{"formula": "the gas-phase reaction Ti(CH2tBu)(NMe2)3 → Ti(NMe2)3 + CH2tBu", "xc": "a collision-limit estimate on ωB97M(2)//PBE0-D3(BJ)", "remark": "not checked against measurements", "log10 of an upper bound on the high-pressure rate constant in s⁻¹ at 200 °C": -8.9, "log10 of an upper bound on the high-pressure rate constant in s⁻¹ at 300 °C": -3.7, "log10 of an upper bound on the high-pressure rate constant in s⁻¹ at 400 °C": -0.1}
{"formula": "AlCl3 adsorbed on AlN(10-10), with one OH on each top Al and one H on each top N", "case": "coverage 1.08 per nm², intact", "xc": "RPBE-D3//r²SCAN+rVV10", "remark": "not checked against measurements; counts from the monomer, though the vapour can be largely dimers; the surface is metastable, as it has a lower form; a bond of the surface opens", "adsorption energy, negative when adsorption is favourable [eV]": -1.87}
{"formula": "O vacancy near the interface of Hf0.5Zr0.5O2/SiO2 on the Si(001) substrate", "case": "0.1 Å into the amorphous Hf0.5Zr0.5O2 from interface 3, the second interface of SiO2 with Hf0.5Zr0.5O2, at a site bonded to 1 Si + 1 Zr, Fermi level at the VBM of Si, against O2 molecules", "xc": "HSE06", "remark": "one site in one model; a lower structure may be missing; not checked against measurements", "formation energy for a defect charge of +2 [eV]": 6.13}
{"formula": "shorted MIM capacitor with a wurtzite AlN(0001) layer and LaNiO3(001) electrodes (LaO termination)", "case": "8 cation planes thick, cubic perovskite LaNiO3 strained to fit the film, abrupt single-domain model, at the interface that the polarization points away from", "xc": "r²SCAN+rVV10", "remark": "not checked against measurements; an electrode reconstructed", "areal density of N(film)–La(electrode) contacts [per nm²]": 21.6, "length of the shortest contact between nitrogen in the film and lanthanum in the electrode [angstrom]": 2.62, "average N–La contact length (N in the film, La in the electrode) [angstrom]": 2.92, "areal density of Al(film)–La(electrode) contacts [per nm²]": 21.6, "length of the shortest contact between aluminum in the film and lanthanum in the electrode [angstrom]": 3.00, "average Al–La contact length (Al in the film, La in the electrode) [angstrom]": 3.43}
{"formula": "hexagonal lanthanum oxide", "case": "H(i)–H(i), most favourable atomic arrangement for each defect charge", "xc": "r2SCAN", "remark": "not checked against measurements", "transition level (2+/0) above E_v [eV]": 2.26, "dε(+2/0)/dP, referenced to the VBM [meV/GPa]": -48, "pressure coefficient of E_C − ε(+2/0) [meV/GPa]": 50}
{"formula": "one Hf atom replacing one Si atom 1.9 Å under the Si-terminated (10-12) face of TaSi2", "xc": "RPBE on rescaled rev-vdW-DF2 geometries", "remark": "the same calculation in rev-vdW-DF2 missed its lab check on pure metals", "formation energy of substitutional Hf on the Si site (referenced to the elemental solids) [eV]": 1.79, "segregation energy relative to the equivalent site 4.2 Å below the surface (negative if this site is favored) [eV]": 0.20}
{"formula": "gallium nitride", "sg": "P63mc", "case": "wurtzite-type, equal biaxial tensile strain parallel to (10-10), out-of-plane lattice parameter optimized", "xc": "r2SCAN", "out-of-plane strain at 0.8% biaxial strain [%]": -0.5, "out-of-plane strain at 2% biaxial strain [%]": -1.2, "out-of-plane strain at 4% biaxial strain [%]": -2.3, "out-of-plane strain at 6% biaxial strain [%]": -3.2, "out-of-plane strain at 8% biaxial strain [%]": -4.1, "out-of-plane strain at 10% biaxial strain [%]": -4.9}
{"formula": "an isolated pair of neutral S and Bi atoms", "case": "lowest electronic state found, classical scattering by the repulsive part of the potential, Bi striking S at rest, by laboratory energy", "xc": "scalar-relativistic r²SCAN", "remark": "not checked against measurements", "−(1/N)(dE/dx)_n at E = 752 eV [eV Å²]": 809, "−(1/N)(dE/dx)_n at E = 2256 eV [eV Å²]": 1470, "−(1/N)(dE/dx)_n at E = 7518 eV [eV Å²]": 2620, "−(1/N)(dE/dx)_n at E = 22555 eV [eV Å²]": 3960}
{"formula": "diamond-cubic germanium", "sg": "Fd-3m", "case": "Ta(i)", "xc": "r2SCAN", "remark": "this charge state isn't settled", "nearest-neighbour Ta–Ge distance, charge state +2 [angstrom]": 2.49}
{"formula": "the gas-phase reaction NbI4 → NbI3 + I", "xc": "CCSD(T)//PBE0-D3(BJ)", "remark": "not checked against measurements", "bond dissociation enthalpy, ΔH_298 [kJ/mol]": 273.2}
{"formula": "HfCp2Cl2 adsorbed on hydroxylated anatase TiO2(001), with 4.7 terminal OH per nm²", "case": "coverage 0.78 per nm², intact", "xc": "r²SCAN+rVV10", "remark": "not checked against measurements; the real surface's reconstruction is left out", "adsorption energy, negative when adsorption is favourable [eV]": -0.96}
{"formula": "low-cristobalite SiO2(101) surface with 4.9 F per 100 Å²", "case": "etch step (*O)SiF3 + CF2(g) → SiF3-CF2-*O (CF2 inserting into the Si-O back bond; once the site has reacted with 2 HF), computational cell spanning 1.63 nm² in the surface plane", "xc": "transition-state theory on HSE06-D3(BJ)//r²SCAN+rVV10", "remark": "r2SCAN+rVV10 missed its lab check on barriers", "log10 of the forward rate per vacant site (s⁻¹) from the gas at a reactant partial pressure of 1 Torr and 25 °C": -9.9, "log10 of the forward rate per vacant site (s⁻¹) from the gas at a reactant partial pressure of 1 Torr and 250 °C": -5.5, "log10 of the forward rate per vacant site (s⁻¹) from the gas at a reactant partial pressure of 1 Torr and 600 °C": -3.0, "log10(k/s⁻¹) for barrier crossing from the adsorbed state at 25 °C": -5.6, "log10(k/s⁻¹) for barrier crossing from the adsorbed state at 250 °C": 1.4, "log10(k/s⁻¹) for barrier crossing from the adsorbed state at 600 °C": 5.1}
{"formula": "low-density amorphous InGaZnO4 (4.75 g/cm³)", "case": "O atom (bonded to 1 Ga and 2 Zn; 2.73 Å from the defect) at interstitial H (charge -1; as H on metal; nearest metals Ga at 1.6 Å, In at 2.3 Å, Zn at 2.7 Å, Ga at 3.0 Å and Ga at 3.0 Å)", "xc": "r2SCAN", "remark": "not checked against measurements; a learned potential made the glass; usually not the lowest form at this charge; includes a lasting rearrangement of the glass; without the cell's charged background, about 0.2 eV higher per unit of positive charge; with the core hole its sign may differ", "initial-state contribution to the O 1s binding energy shift from the average over O atoms in the defect-free film [eV]": -0.34, "O 1s BE shift (initial state only, same atom, defective minus pristine) [eV]": 0.01}
{"formula": "monoclinic zirconia", "sg": "P21/c", "case": "S(O), 3-coordinate O site, mean O–Zr bond length 2.09 Å, spin-only moments 0 μB (charge +4) and 1 μB (charge +3)", "xc": "DD-r²SCAN", "remark": "it has rearranged away from the named sites; one charge is never the lowest (negative U); a lower electronic state was found; such values missed their lab check", "vertical luminescence energy for conduction-band electron capture, initial defect charge +4 [eV]": 1.60}
{"formula": "reaction Ru(C2H5)Cp(CO)2* → Ru(cyclo[CCHCHCHCH])(C2H5)(CO)2* + H* on Ru(0001) precovered with 3.1 C2H5 per nm²", "case": "1.59 nm² of surface per periodic cell", "xc": "harmonic transition-state theory on rev-vdW-DF2", "remark": "this method missed its lab check on clean surfaces' barriers; may be too fast, as any rise to the separated fragments isn't counted", "base-10 logarithm of the forward reaction rate constant in s⁻¹ at 200 °C": 8.3, "base-10 logarithm of the forward reaction rate constant in s⁻¹ at 300 °C": 9.1, "base-10 logarithm of the forward reaction rate constant in s⁻¹ at 400 °C": 9.7, "log10(reaction probability per collision from the gas) at 300 °C, site blocking by the layer ignored": 0.0}
{"formula": "dimolybdenum carbide", "sg": "Pbcn", "case": "vacancy-assisted aluminum migration, replacing molybdenum, paired with a molybdenum vacancy, with a < c < b", "xc": "RPBE on r²SCAN geometries", "remark": "not checked against measurements", "E_b(solute–vacancy), with E_b > 0 for attraction [eV]": 0.09}